Task: estimate the PBE result for TiZrSi₄ in Amm2, No. 38.
Answer: density of states N(E) averaged over approximately E_F ± 0.4 eV 0.280 states/eV per atom